According to r2SCAN + spin-orbit coupling, MnNi$_{9}$Sn$_{2}$ [P4/mmm, No. 123] has a magnetocrystalline anisotropy energy per unit volume of -0.29 MJ/m³ and an E$_{MAE}$ of -0.043 meV per magnetic atom.
According to r2SCAN + spin-orbit coupling, MnNiSi [Pnma, No. 62] has a magnetocrystalline anisotropy energy per unit volume of 0.033 MJ/m³, an E$_{MAE}$ of 0.0074 meV per magnetic atom, a magnetocrystalline anisotropy field μ₀H_A of 0.084 T, a magnetic hardness parameter κ of 0.21 and a theoretical (BH)_max of 61 kJ/m³.
According to r2SCAN + spin-orbit coupling, Fe$_{2}$NbSn [Fm-3m, No. 225] has a magnetocrystalline anisotropy energy per unit volume of -0.12 MJ/m³ and an E$_{MAE}$ of -0.022 meV per magnetic atom.
According to r2SCAN + spin-orbit coupling, W$_{3}$MnB$_{3}$ [Cmcm, No. 63] has a magnetocrystalline anisotropy energy per unit volume of 8.79 MJ/m³, an E$_{MAE}$ of 4.0 meV per magnetic atom, a magnetocrystalline anisotropy field μ₀H_A of 75 T, a magnetic hardness parameter κ of 11.23 and a theoretical (BH)_max of 17 kJ/m³.